DFT results

When holes in Bi2Mg4O9 [P-3c1] is calculated with r2SCAN + SOC (remark: The holes are so heavy that they may hop rather than move in bands, which the calculation assumes), the Seebeck coefficient (1e+18 cm⁻³ doping, 900 K) is 876 uV/K, the Seebeck coefficient (1e+19 cm⁻³ doping, 900 K) is 678 uV/K, the Seebeck coefficient (1e+20 cm⁻³ doping, 900 K) is 480 uV/K and the Seebeck coefficient (1e+21 cm⁻³ doping, 900 K) is 283 uV/K.

When spinel MnRh₂O₄ is calculated with HSE06, the optical permittivity ε_opt is 5.76, the n is 2.40, the optical birefringence is 0.000, the below-bandgap Fresnel reflectance is 0.170 and the αel is 11.8 Å³ per formula unit.

When monoclinic BaSiS₃ [C2/c] (T = 600 K) is calculated with r2SCAN+rVV10, the third-order force as a percentage of the second-order force for classical thermal displacements is 25, the percentage contribution of four-phonon processes to the scattering of heat-carrying phonons is 15 and the wave-like tunneling share of κL in percent is 31.

We ran r2SCAN on monoclinic iridium diphosphide (IrP₂) [P2₁/c] and found that its square root of the per-axis mean-square displacement (MSD) of Ir at 0 K is 0.024 Å and its square root of the per-axis mean-square displacement (MSD) of P at 0 K is 0.040 Å.

We ran r2SCAN on Mn2Co21B6 [Fm-3m] and found that its square root of the per-axis mean-square displacement (MSD) of Mn at 0 K is 0.043 Å, its square root of the per-axis mean-square displacement (MSD) of Co at 0 K is 0.040 Å and its square root of the per-axis mean-square displacement (MSD) of B at 0 K is 0.060 Å.

We ran r2SCAN+rVV10 on orthorhombic Sr₂MgBi₂ [Cmc2₁] (T = 600 K) and found that its frequency below which phonons contribute 50% of κL is 28 cm^-1 and its frequency below which phonons contribute 90% of κL is 68 cm^-1.

We ran r2SCAN + SOC on electrons as charge carriers in monoclinic ZnGe(PO₄)₂ [C2/m] and found that its Seebeck coefficient (1e+18 cm⁻³ doping, 900 K) is -534 uV/K, its Seebeck coefficient (1e+19 cm⁻³ doping, 900 K) is -337 uV/K and its Seebeck coefficient (1e+20 cm⁻³ doping, 900 K) is -156 uV/K.

When monoclinic ZnSiP [Cm] (T = 300 K) is calculated with r2SCAN+rVV10, the frequency below which phonons contribute 50% of κL is 109 cm^-1 and the frequency below which phonons contribute 90% of κL is 206 cm^-1.

When orthorhombic AgAlSeS [I2₁2₁2₁] is calculated with r2SCAN, the longitudinal piezoelectric e constant maximised over direction is 0.32 C/m2, the magnitude of the hydrostatic piezoelectric coefficient dh is 0.0 pC/N, the largest electromechanical coupling k_t² is 1.4 % and the maximum effective transverse piezoelectric stress constant of a clamped thin film is 0.45 C/m2.

When trigonal Mg₄CdTe₅ [P3m1] is calculated with r2SCAN, the powder d_eff is 9.04 pm/V, the maximum SHG coefficient d for parallel pump and harmonic polarizations is 14.6 pm/V and the Miller coefficient is 0.109 pm/V.

When tetragonal AgZnVO₄ [I4̄] is calculated with r2SCAN, the formation energy is -1.79 eV per atom.

When BaSc2Sb2O [P4/mmm] is calculated with r2SCAN, the relative increase in electrical resistivity with temperature at 300 K is 0.39 % per K, the volume resistivity at 77 K is 6.9 μΩ cm, the 300 K resistivity of a 8 nm line along the most conductive of the three axes is 56 μΩ cm, the current-weighted average electron MFP ⟨ℓ⟩ at 300 K is 13 nm, the Drude relaxation time at 300 K is 27 fs and the κe (Wiedemann–Franz, 300 K) is 13 W m⁻¹ K⁻¹.

When tetragonal HfZr₂Ni₄Bi₂Sb₂ [I4̄2m] (T = 300 K) is calculated with r2SCAN, the frequency below which phonons contribute 50% of κL is 43 cm^-1 and the frequency below which phonons contribute 90% of κL is 115 cm^-1.

We ran r2SCAN + SOC on monoclinic Cu₂ZrSeS₂ [C2/m] (remark: The undoped crystal's own electrons and holes change the coefficient by 10 μV/K or more up to 10¹⁸ per cm³ at 600 K and up to 10¹⁹ at 900 K, and the second set's often at heavier doping and lower temperature too. Those values hang on the gap, and on giving electrons and holes the same relaxation time. r2SCAN usually makes a gap too narrow. HSE06 gives these bands a gap of 1.23 eV) and found that its undoped electrical conductivity over relaxation time along the best-conducting direction at 600 K is 0.014 ×10¹⁸ per Ω m s, its undoped electrical conductivity over relaxation time along the best-conducting direction at 900 K is 0.24 ×10¹⁸ per Ω m s, its σ/τ (no doping, second principal direction, T = 600 K) is 0.0045 ×10¹⁸ per Ω m s, its σ/τ (no doping, second principal direction, T = 900 K) is 0.076 ×10¹⁸ per Ω m s, its σ3/τ (undoped, 600 K) is 0.0029 ×10¹⁸ per Ω m s and its σ3/τ (undoped, 900 K) is 0.044 ×10¹⁸ per Ω m s.

We ran r2SCAN + SOC on electrons in Ag3Sc(AsO4)2 [C2/m] and found that its maximum power factor divided by relaxation time at 300 K is 2.6 ×10¹⁰ W/(m K² s), its maximum power factor divided by relaxation time at 600 K is 7.2 ×10¹⁰ W/(m K² s) and its maximum power factor divided by relaxation time at 900 K is 13 ×10¹⁰ W/(m K² s).

When rhombohedral GST-124 (GeSb₂Te₄) [R3m] is calculated with r2SCAN+rVV10, the rms thermal displacement of Ge atoms parallel to c at 298 K is 0.123 Å, the square root of the mean-square displacement (MSD) of Ge along an axis normal to c at 298 K is 0.122 Å, the rms thermal displacement of Sb atoms parallel to c at 298 K is 0.143 Å, the square root of the mean-square displacement (MSD) of Sb along an axis normal to c at 298 K is 0.114 Å, the rms thermal displacement of Te atoms parallel to c at 298 K is 0.112 Å and the square root of the mean-square displacement (MSD) of Te along an axis normal to c at 298 K is 0.110 Å.

When AgNiGaF6 [P-31c] (at 300 K) is calculated with r2SCAN+U, the phonon thermal conductivity is 2.0 W m⁻¹ K⁻¹, the isotopically pure κph is 2.1 W m⁻¹ K⁻¹, the κL at 100 nm grain size is 1.8 W m⁻¹ K⁻¹, the lattice component of thermal diffusivity is 0.79 mm²/s, the volumetric heat capacity at constant volume is 2.60 MJ/(m³ K) and the mode-heat-capacity-weighted average anharmonic linewidth as a percentage of frequency is 3.0.

When orthorhombic CdGeAsP [I2₁2₁2₁] is calculated with r2SCAN, the mean Cd on-site force constant is 92 N/m, the mean Ge on-site force constant is 189 N/m, the mean As on-site force constant is 164 N/m and the mean P on-site force constant is 164 N/m.

We ran r2SCAN on cubic HfFeRuSn [F4̄3m] (T = 300 K) and found that its third-order force as a percentage of the second-order force for classical thermal displacements is 12, its percentage contribution of four-phonon processes to the scattering of heat-carrying phonons is 5 and its wave-like tunneling share of κL in percent is 0.00.

We ran r2SCAN + SOC on p-type transport in monoclinic In₃SbS₆ [P2₁/m] and found that its Seebeck coefficient (1e+18 cm⁻³ doping, 600 K) is 703 uV/K, its Seebeck coefficient (1e+19 cm⁻³ doping, 600 K) is 505 uV/K, its Seebeck coefficient (1e+20 cm⁻³ doping, 600 K) is 308 uV/K and its Seebeck coefficient (1e+21 cm⁻³ doping, 600 K) is 128 uV/K.

When SrS3 [P-421m] is calculated with r2SCAN (remark: signs depend on the cell's orientation), the piezoelectric constant e14 is -0.38 C/m2 and the piezoelectric constant e36 is -0.43 C/m2.

When p-type transport in monoclinic K₂TiHF₇ [P2₁/m] is calculated with HSE06 + SOC (remark: The holes are so heavy that they may hop rather than move in bands, which the calculation assumes), the Seebeck coefficient (1e+18 cm⁻³ doping, 900 K) is 896 uV/K, the Seebeck coefficient (1e+19 cm⁻³ doping, 900 K) is 698 uV/K, the Seebeck coefficient (1e+20 cm⁻³ doping, 900 K) is 500 uV/K and the Seebeck coefficient (1e+21 cm⁻³ doping, 900 K) is 300 uV/K.

We ran r2SCAN on rhombohedral SrBiO₃ [R3] and found that its elastic stiffness constant C15 is 4.5 GPa.

When p-type transport in tetragonal In₂MoO₆ [P4₂/mnm] is calculated with r2SCAN + SOC (remark: The undoped crystal's own electrons and holes change the coefficient by 10 μV/K or more up to 10¹⁸ per cm³ at 900 K, and the second set's often at heavier doping and lower temperature too. Those values hang on the gap, and on giving electrons and holes the same relaxation time. r2SCAN usually makes a gap too narrow. HSE06 gives these bands a gap of 2.32 eV), the Seebeck coefficient (1e+18 cm⁻³ doping, 300 K) is 583 uV/K, the Seebeck coefficient (1e+19 cm⁻³ doping, 300 K) is 386 uV/K, the Seebeck coefficient (1e+20 cm⁻³ doping, 300 K) is 198 uV/K and the Seebeck coefficient (1e+21 cm⁻³ doping, 300 K) is 59 uV/K.

We ran r2SCAN + SOC on p-type transport in hexagonal BiInO₂ [P6₃/mmc] (remark: The undoped crystal's own electrons and holes change the coefficient by 10 μV/K or more up to 10²¹ per cm³ at 300 K, up to 10²¹ at 600 K and up to 10²¹ at 900 K, and the second set's often at heavier doping and lower temperature too. Those values, of which some even have their sign reversed, hang on the overlap, and on giving electrons and holes the same relaxation time. r2SCAN can close a real gap) and found that its Seebeck coefficient (1e+18 cm⁻³ doping, 600 K) is 1 uV/K, its Seebeck coefficient (1e+19 cm⁻³ doping, 600 K) is 1 uV/K, its Seebeck coefficient (1e+20 cm⁻³ doping, 600 K) is 1 uV/K and its Seebeck coefficient (1e+21 cm⁻³ doping, 600 K) is -1 uV/K.

When tetragonal MgTiRh₄Zn₂ [P4/mmm] is calculated with r2SCAN, the rms thermal displacement of Zn atoms parallel to c at 298 K is 0.073 Å and the square root of the mean-square displacement (MSD) of Zn along an axis normal to c at 298 K is 0.072 Å.

When orthorhombic SrV₃O₇ [Pnma] is calculated with r2SCAN+U, the square root of the per-axis mean-square displacement (MSD) of Sr at 298 K is 0.101 Å, the square root of the per-axis mean-square displacement (MSD) of V at 298 K is 0.083 Å and the square root of the per-axis mean-square displacement (MSD) of O at 298 K is 0.108 Å.

We ran HSE06 + SOC on electrons as charge carriers in hexagonal NaSrP [P6̄2m] and found that its Seebeck coefficient (1e+18 cm⁻³ doping, 900 K) is -533 uV/K, its Seebeck coefficient (1e+19 cm⁻³ doping, 900 K) is -340 uV/K, its Seebeck coefficient (1e+20 cm⁻³ doping, 900 K) is -179 uV/K and its Seebeck coefficient (1e+21 cm⁻³ doping, 900 K) is -72 uV/K.

We ran HSE06 on La4O4SeS2 [Amm2] and found that its optical permittivity ε_opt is 5.26, its n is 2.29, its optical birefringence is 0.407, its below-bandgap Fresnel reflectance is 0.154 and its αel is 31.7 Å³ per formula unit.

When p-type transport in gamma-YPS is calculated with r2SCAN + SOC, the maximum power factor divided by relaxation time at 300 K is 11 ×10¹⁰ W/(m K² s), the maximum power factor divided by relaxation time at 600 K is 18 ×10¹⁰ W/(m K² s) and the maximum power factor divided by relaxation time at 900 K is 19 ×10¹⁰ W/(m K² s).

When rhombohedral TiVO₃ [R3̄] (T = 600 K) is calculated with r2SCAN+U, the phonon thermal conductivity is 7.1 W m⁻¹ K⁻¹, the isotopically pure κph is 7.1 W m⁻¹ K⁻¹, the κL at 100 nm grain size is 5.2 W m⁻¹ K⁻¹, the lattice component of thermal diffusivity is 2.0 mm²/s, the volumetric heat capacity at constant volume is 3.65 MJ/(m³ K) and the mode-heat-capacity-weighted average anharmonic linewidth as a percentage of frequency is 3.0.

When electrons as charge carriers in tetragonal MgAl₂Se₄ [I4̄] is calculated with r2SCAN + SOC, the maximum power factor divided by relaxation time at 300 K is 8.0 ×10¹⁰ W/(m K² s), the maximum power factor divided by relaxation time at 600 K is 26 ×10¹⁰ W/(m K² s) and the maximum power factor divided by relaxation time at 900 K is 49 ×10¹⁰ W/(m K² s).